| Compound | Symmetry | Theory | Remark | Result |
|---|---|---|---|---|
| Mn$_{5}$KCl$_{12}$ | P2$_{1}$/m | r2SCAN+U+rVV10 | - | Bader volume averaged over K sites 19.2 Å³; Bader volume averaged over Mn sites 11.1 Å³; Bader volume averaged over Cl sites 29.5 Å³ |
| CuPt$_{2}$Sc | P4/mmm | r²SCAN | - | Cu quadrupolar coupling magnitude 14.1 MHz; highest ν$_{NQR}$(Cu) 7.04 MHz |
| Fr$_{2}$RbCmF$_{6}$ | Fm$\bar{3}$m | r²SCAN | - | E$_{form}$ -3.4 eV per atom |
| C$_{16}$H$_{15}$NOS | Cc | r2SCAN+rVV10 | - | atomic volume 9 Å3/atom |
| AlAg$_{6}$Sb | P4/mmm | r²SCAN | - | wavelength of the dip in reflectivity 500 nm; reflectance at the dip 57 % |
| YAg4 | I4/m | r²SCAN | - | elastic stiffness C16 -13.0 GPa |
| Rb$_{5}$Te$_{2}$Br$_{2}$ | Cmce | r2SCAN+rVV10 | - | mean Bader charge on rubidium atoms 0.79 e; mean Bader charge on tellurium atoms -1.13 e; mean Bader charge on bromine atoms -0.86 e |
| Rh$_{9}$Sr$_{2}$B$_{6}$ | P6/mmm | r²SCAN | - | width of the energy range where the principal components of Re ε differ in sign 0.00 eV; mean imaginary part of the interband dielectric function from 800 to 2500 nm 19 |
| Ag3Zn3Al2 | C2/m | r²SCAN | - | shortest Zn–Zn distance 2.58 Å; shortest Ag–Zn distance 2.67 Å; shortest Ag–Al distance 2.69 Å |
| Sn$_{3}$GaBa | I4mm | r²SCAN | - | shortest Ga–Sn distance 2.75 Å; shortest Ba–Ga distance 3.65 Å |
| KTlI2 | R-3m | r2SCAN+rVV10 | - | E$_{form}$ -1.2 eV per atom |
| Au$_{3}$RhSc$_{4}$ | Pmmm | r²SCAN | metallic, and in good metals electrons carry most of the heat | ratio of bulk modulus to shear modulus 3.12; longitudinal wave speed c$_{L}$ 4.25 km/s; transverse acoustic velocity 2.01 km/s; v$_{m}$ 2.27 km/s; Debye characteristic temperature 254 K; minimum lattice contribution to the thermal conductivity 0.65 W/(m·K) |
| Zn$_{2}$Sr$_{3}$Ge$_{4}$ | C2/m | r²SCAN | - | C$_{abs}$/V of a small sphere in water (400–700 nm) 12 μm²/μm³; C$_{abs}$/V of a small sphere in water (700–1350 nm) 5.3 μm²/μm³ |
| Al$_{2}$Co$_{15}$Ce$_{2}$ | R$\bar{3}$m | r²SCAN | - | number of 5d electrons per cerium atom in filled states 2.8; barycentre of the filled part of the Ce 5d band referenced to the Fermi energy -2.78 eV; number of 4f electrons per cerium atom in filled states 1.1; barycentre of the filled part of the Ce 4f band referenced to the Fermi energy -0.86 eV; number of 3d electrons per cobalt atom in filled states 7.8; barycentre of the filled part of the Co 3d band referenced to the Fermi energy -2.65 eV |
| Au$_{8}$Pt$_{4}$Y | I4/mmm | r²SCAN | - | mean Bader charge on yttrium atoms 2.03 e; mean Bader charge on platinum atoms -0.21 e; mean Bader charge on gold atoms -0.15 e |
| VFeZn2 | I4/mmm | r²SCAN | - | unscreened Drude ħω_p 3.65 eV; minimum unscreened plasma energy over polarizations 3.06 eV; lowest volume plasmon energy E$_{p}$ 15.09 eV; α$_{s}$ (opaque sample) 44 %; luminous transmittance of a 10 nm thick film 22 %; width of the energy range where the principal components of Re ε differ in sign 0.00 eV |